Calculated properties

Task: estimate the rev-vdW-DF2 result for an ordered monolayer of the thiol C2H6S (R-SH → RS* + ½ H2, R = ethyl) on bare (110)-oriented molybdenum surface (2-molecule cell, 4.09 molecules/nm²).
Answer: mean number of adsorbate–substrate bonds 3 per molecule and average S(molecule)–Mo(surface) bond distance 2.44 Å

Task: estimate the r2SCAN result for H_O in low-density a-InGaZnO4 (5.53 g/cm³) (charge state 0, H–Ga bond 1.73 Å, H–Zn bonds 1.78 and 2.24 Å, shortest H–O distance 2.66 Å) (remark: a learned potential made the glass).
Answer: Bader atomic charge of H -0.45 e